First-principles data

H2S adsorbed on the clean La2O3(0001) surface of the hexagonal phase (coverage 0.83 per nm², reacted: split into SH (on La) and H (on O), 1 S-H bond opened) was studied in RPBE-D3//r2SCAN+rVV10 (remark: not checked against measurements; other products may be lower), where its reactive adsorption energy from the gas (negative if exothermic) equals -1.00 eV.
clean monoclinic ZrO2(-111) substrate after H2O adsorption (coverage 0.75 per nm², reacted: split into OH (on Zr) and H (on O), 1 O-H bond opened) was studied in HSE06-D3//r2SCAN+rVV10 (remark: other products may be lower), where its reactive adsorption energy from the gas (negative if exothermic) equals -1.47 eV.
iPrOH adsorbed on bare θ-TaN(0001), ending in Ta (coverage 1.12 per nm², reacted: split into C3H7O (on Ta) and H (on Ta), 1 O-H bond opened) was studied in rev-vdW-DF2 (remark: the same calculation in r2SCAN+rVV10 missed its lab check; the surface is metastable, as it has a lower form; other products may be lower), where its reactive adsorption energy from the gas (negative if exothermic) equals -4.20 eV.
SO2 on clean Mo(110) (coverage 0.89 per nm², reacted: split into 2 × O (on Mo) and S (on Mo), 2 S-O bonds opened) was studied in rev-vdW-DF2 (remark: the same calculation in r2SCAN+rVV10 missed its lab check; other products may be lower), where its reactive adsorption energy from the gas (negative if exothermic) equals -8.54 eV.
F2 adsorbed on the clean MgO(100) surface (coverage 0.71 per nm², reacted: split into 2 × F (on Mg), 1 F-F bond opened) was studied in rev-vdW-DF2//r2SCAN+rVV10 (remark: not checked against measurements), where its reactive adsorption energy from the gas (negative if exothermic) equals -4.04 eV.
Within rev-vdW-DF2//r2SCAN+rVV10, AlHMe2 adsorbed on bare Si(100), with buckled dimers (p(2×2)) (coverage 0.85 per nm², reacted: split into AlCH4 (on Si) and CH3 (on Si), 1 Al-C bond opened) (remark: the same calculation in r2SCAN+rVV10 missed its lab check; counts from the monomer, though the vapour can be largely dimers; other products may be lower) is found to have a reactive adsorption energy from the gas (negative if exothermic) of -2.73 eV.
Within ωB97M-V//r2SCAN+rVV10, SiMe3Cl adsorbed on hydroxylated wurtzite ZnO(0001), with 5.6 bridging OH per nm² (coverage 0.92 per nm², reacted: split into SiC3H9 (on O) and Cl (on Zn), 1 Si-Cl bond opened) (remark: not checked against measurements; the slab has an unscreened polarization field; other products may be lower) is found to have a reactive adsorption energy from the gas (negative if exothermic) of -2.81 eV.
HF on the clean SrO-terminated tetragonal SrTiO3(001) surface (coverage 0.83 per nm², reacted: split into F (on Sr) and H (on O), 1 F-H bond opened) was studied in rev-vdW-DF2//r2SCAN+rVV10 (remark: not checked against measurements; the real surface's reconstruction is left out), where its reactive adsorption energy from the gas (negative if exothermic) equals -2.16 eV.
Within ωB97M-V//r2SCAN+rVV10, CO2 on the hydroxylated (-111) facet of monoclinic-phase HfO2 bearing both terminal (2.3 nm⁻²) and bridging (2.3 nm⁻²) OH (coverage 0.76 per nm², reacted: CHO3 (with OH from the surface, on Hf)) (remark: not checked against measurements; other products may be lower) is found to have a reactive adsorption energy from the gas (negative if exothermic) of -1.27 eV.
GaEt3 adsorbed on dried amorphous SiO2, with strained, exposed Si and 1.4 free OH per nm² (coverage 0.69 per nm², reacted: split into GaC4H10 (on O) and C2H5 (on Si), 1 Ga-C bond opened) was studied in r2SCAN+rVV10 (remark: this method missed its lab check; one small patch, and a learned potential made the glass; the surface is metastable, as it has a lower form; other products may be lower), where its reactive adsorption energy from the gas (negative if exothermic) equals -3.44 eV.
HI adsorbed on amorphous Al2O3 with 7.2 OH per nm² (coverage 0.90 per nm², reacted: split into I (unbound) and H (on O), 1 I-H bond opened) was studied in HSE06-D3//r2SCAN+rVV10 (remark: not checked against measurements; one small patch, and a learned potential made the glass; the surface is metastable, as it has a lower form; other products may be lower), where its reactive adsorption energy from the gas (negative if exothermic) equals -1.62 eV.
Within HSE06-D3//r2SCAN+rVV10, GaMe3 adsorbed on bare Si0.5Ge0.5(100), with buckled dimers (p(2×2)) (coverage 0.82 per nm², reacted: split into GaC2H6 (on Ge) and CH3 (on Si), 1 Ga-C bond opened) (remark: the same calculation in r2SCAN+rVV10 missed its lab check; one random arrangement of the alloy) is found to have a reactive adsorption energy from the gas (negative if exothermic) of -2.72 eV.
PH3 adsorbed on bare Co(0001) (coverage 1.19 per nm², reacted: split into PH2 (on Co) and H (on Co), 1 P-H bond opened) was studied in RPBE (remark: the same calculation in r2SCAN+rVV10 missed its lab check; other products may be lower), where its reactive adsorption energy from the gas (negative if exothermic) equals -1.18 eV.
Within rev-vdW-DF2//r2SCAN+rVV10, CF2-adsorbed hydroxylated bixbyite Y2O3 (111) surface, 3.1 bridging OH groups/nm² (coverage 0.52 per nm², reacted: split into CO (with O from the surface, on Y) and 2 × F (on Y), 2 C-F bonds opened) (remark: not checked against measurements; other products may be lower) is found to have a reactive adsorption energy from the gas (negative if exothermic) of -4.98 eV.
Within ωB97M-V//r2SCAN+rVV10, SiCl4 over fluorinated β-Ga2O3(010) bearing F at 2.9 nm⁻² in terminal and 8.7 nm⁻² in bridging sites (coverage 0.73 per nm², reacted: split into SiCl3 (on F) and Cl (on Ga), 1 Si-Cl bond opened) (remark: not checked against measurements; the surface is metastable, as it has a lower form; other products may be lower) is found to have a reactive adsorption energy from the gas (negative if exothermic) of -1.47 eV.
Within r2SCAN+rVV10, Cr(CO)6 on bare NiSi(010), Miller indices referred to the Pnma cell with b as the short axis (coverage 0.89 per nm², reacted: split into CrC5O5 (on Ni and Si) and CO (on Ni), 1 Cr-C bond opened) (remark: not checked against measurements; the thin slab distorts; the surface is metastable, as it has a lower form; other products may be lower) is found to have a reactive adsorption energy from the gas (negative if exothermic) of -1.97 eV.
Within r2SCAN+rVV10, SiCl4 adsorbed on bare rutile SnO2(110) (coverage 0.78 per nm², reacted: split into SiCl3 (on O and Sn) and Cl (on Sn), 1 Si-Cl bond opened) (remark: not checked against measurements; depends on the slab's thickness; other products may be lower) is found to have a reactive adsorption energy from the gas (negative if exothermic) of -2.90 eV.
EtOH adsorbed on bare TiN(111), ending in Ti (coverage 1.08 per nm², reacted: split into C2H5O (on Ti) and H (on Ti), 1 O-H bond opened) was studied in r2SCAN+rVV10 (remark: this method missed its lab check; the slab's magnetism is unchecked; the slab's magnetism is probably much exaggerated; other products may be lower), where its reactive adsorption energy from the gas (negative if exothermic) equals -4.39 eV.
H2S adsorption on the pristine 2×1 diamond(100) surface with symmetric dimers (coverage 0.99 per nm², reacted: split into SH (on C) and H (on C), 1 S-H bond opened) was studied in ωB97M-V//r2SCAN+rVV10 (remark: the same calculation in r2SCAN+rVV10 missed its lab check; other products may be lower), where its reactive adsorption energy from the gas (negative if exothermic) equals -2.57 eV.
Within r2SCAN+rVV10, SiH(NMe2)3 adsorbed on bare Ni(111) (coverage 1.20 per nm², reacted: split into SiC6H18N3 (on Ni) and H (on Ni), 1 Si-H bond opened) (remark: this method missed its lab check; other products may be lower) is found to have a reactive adsorption energy from the gas (negative if exothermic) of -2.77 eV.
Within HSE06-D3//r2SCAN+rVV10, WF6 on fluorinated bixbyite In2O3(111) (3.4 bridging F/nm²) (coverage 0.56 per nm², reacted: split into WF5 (on In and O) and F (on In), 1 W-F bond opened) (remark: not checked against measurements; other products may be lower) is found to have a reactive adsorption energy from the gas (negative if exothermic) of -2.11 eV.
SF4 adsorbed on the clean RuAl(110) surface (coverage 1.00 per nm², reacted: split into SF (on Ru), F (on Al) and 2 × F (on Al and Ru), 3 S-F bonds opened) was studied in rev-vdW-DF2 (remark: the same calculation in r2SCAN+rVV10 missed its lab check; other products may be lower), where its reactive adsorption energy from the gas (negative if exothermic) equals -6.46 eV.
Within rev-vdW-DF2, XeF2 on W(110) precovered with 0.5 ML O in threefold hollow sites, (2×1) cell (coverage 0.88 per nm², reacted: split into Xe (unbound) and 2 × F (on W), 2 Xe-F bonds opened) (remark: not checked against measurements) is found to have a reactive adsorption energy from the gas (negative if exothermic) of -6.16 eV.
AlMe3 adsorbed on bare WC(0001), ending in W (coverage 1.14 per nm², reacted: split into AlC2H6 (on W) and CH3 (on W), 1 Al-C bond opened) was studied in vdW-DF2 (remark: the same calculation in r2SCAN+rVV10 missed its lab check; counts from the monomer, though the vapour can be largely dimers; other products may be lower), where its reactive adsorption energy from the gas (negative if exothermic) equals -1.56 eV.
Within RPBE-D3//r2SCAN+rVV10, atomic F adsorbed on GaN(0001), with three Cl for every four top Ga atoms (coverage 0.95 per nm², reacted: on 1 Ga, Cl came loose from the slab, and in the surface 5 Ga-Cl bonds opened and 3 Ga-Cl bonds formed) (remark: not checked against measurements; the slab has an unscreened polarization field; other products may be lower) is found to have a reactive adsorption energy from the gas (negative if exothermic) of -2.58 eV.
Within r2SCAN+rVV10, ClF3 on clean Ru(0001) (coverage 0.99 per nm², reacted: split into Cl (on Ru) and 3 × F (on Ru), 3 Cl-F bonds opened) (remark: this method missed its lab check) is found to have a reactive adsorption energy from the gas (negative if exothermic) of -10.51 eV.
Within RPBE-D3//r2SCAN+rVV10, SiMe3(NHSiMe3) adsorbed on bare AlN(10-10) (coverage 0.59 per nm², reacted: split into Si2C5H16N (on Al and N) and CH3 (on Al), 1 Si-C bond opened) (remark: not checked against measurements; other products may be lower) is found to have a reactive adsorption energy from the gas (negative if exothermic) of -3.48 eV.
Within RPBE-D3//r2SCAN+rVV10, InMe3 adsorbed on bare β-Si3N4(0001) (coverage 0.67 per nm², reacted: split into In (on N) and 3 × CH3 (on Si), 3 In-C bonds opened) (remark: not checked against measurements; the surface is metastable, as it has a lower form; other products may be lower) is found to have a reactive adsorption energy from the gas (negative if exothermic) of -6.14 eV.
Within r2SCAN+rVV10, MoF6 adsorbed on bare rutile-phase TiO2(110) (coverage 0.87 per nm², reacted: split into MoOF4 (with O from the surface, on O and Ti) and 2 × F (on Ti), 2 Mo-F bonds opened) (remark: not checked against measurements; depends on the slab's thickness; other products may be lower) is found to have a reactive adsorption energy from the gas (negative if exothermic) of -2.45 eV.
CF2 on 4H-polytype SiC(0001) whose top Si atoms each carry one OH (coverage 1.02 per nm², reacted: CHF2 (with H from the surface, on O)) was studied in rev-vdW-DF2//r2SCAN+rVV10 (remark: not checked against measurements; an idealized termination; other products may be lower), where its reactive adsorption energy from the gas (negative if exothermic) equals -2.40 eV.
Within vdW-DF2, SiH4 adsorbed on the clean TiC(100) surface (coverage 0.82 per nm², reacted: split into SiH3 (on C and Ti) and H (on C), 1 Si-H bond opened) (remark: the same calculation in r2SCAN+rVV10 missed its lab check; other products may be lower) is found to have a reactive adsorption energy from the gas (negative if exothermic) of -1.13 eV.
Within rev-vdW-DF2, TiCl4 on clean Ti(0001) (coverage 0.84 per nm², reacted: split into TiCl3 (on Ti) and Cl (on Ti), 1 Ti-Cl bond opened) (remark: the same calculation in r2SCAN+rVV10 missed its lab check; the program warned about an electronic state; other products may be lower) is found to have a reactive adsorption energy from the gas (negative if exothermic) of -5.54 eV.